At the phonons at Γ and the response to a field (r2SCAN+rVV10) level, alpha-BiTaO4 shows an effective phonon energy for polar optical scattering of 63 meV. At the r²SCAN level, TaMo7 in Im-3m shows a ΔE_f of -0.07 eV atom⁻¹. According to r2SCAN, with independent particles, SrZn2Al4 in Cmmm has a thin-film extinction coefficient (k) at λ = 248 nm of 2.72 and an optical constant n of the film at a wavelength of 248 nm of 0.48. At the HSE level, Bi2SnTe4 in R-3m shows a computed minimum direct band gap of 0.67 eV. At the linear response in r2SCAN level, MgAg2In3 in P-4m2 (spin-orbit: if heavy) shows an electron-phonon coupling parameter λ_el-ph of 0.42. According to r²SCAN, Ti4CN3 in R-3m has a phonon-limited resistivity at room temperature along the most conductive direction (r2SCAN, with any spin-orbit correction) of 17.25 uOhm cm. At the r²SCAN level, the (11-20) surface of BaPd3Au2 in P6/mmm shows a work function Φ of 3.91 eV. At the r2SCAN+rVV10 level, ScIn2S4 in R-3m shows a ΔE_f of -1.14 eV atom⁻¹. According to r2SCAN with independent particles and HSE06's gap, at long wavelengths, Zn5Se4S in R3m has an IPA birefringence Δn(0) in the static limit of 0.002 and a static refractive index in the independent-particle approximation of 2.43. At the r²SCAN level, HfW in Pm-3m shows a calculated density of 16.45 g/cm^3, an energy relative to competing phases of 369 meV per atom, a cohesive energy of 6.92 eV atom⁻¹ and a total DOS at the Fermi energy of 1.53 per eV per atom. At the an optimally tuned hybrid with spin-orbit coupling level, BaYAgTe3 in Cmcm shows a computed band gap of 1.45 eV. At the HSE level, Y6MoO12 in R-3 (temperature: 300) shows a lattice thermal conductivity along the most conductive direction at room temperature from the Boltzmann transport equation with HSE06 of 3.76 W/(m·K), an average isotopically pure lattice thermal conductivity at room temperature (BTE, HSE06) of 3.17 W/(m·K), a Γ_4ph/Γ_total of heat-carrying modes (300 K, BTE, HSE06) of 12.3 %, a phonon mean free path at 50% cumulative lattice thermal conductivity at room temperature (BTE, HSE06) of 28.0 nm, a phonon thermal conductivity along a at room temperature from the BTE with HSE06 force constants of 2.87 W/(m·K) and a HSE06-BTE κ_l ∥ b at room temperature of 2.87 W/(m·K). Experimentally, CaAl2O4 (P21/c) has a formation enthalpy of -2326.3 kJ/mol, or -3.4444 eV/atom (298.15 K). According to r2SCAN0, CF-type CaAl2O4 has a ΔE_f of -3.35 eV atom⁻¹. At the r2SCAN+rVV10 level, the (001) face of MgHgSn2P4 in I-4 (remark: may be polar) shows a surface energy σ of 0.87 J m-2. At the HSE06, on the structure from r2SCAN level, ScAlO3 perovskite in Pnma shows a high-frequency dielectric constant (HSE06) of 3.88. According to Meep, on r2SCAN+rVV10, Fe6Ga in R-3m has a wire-grid PER at 365 nm of 31.4 dB and a TM transmittance of the wire-grid polarizer at 365 nm of 66 %.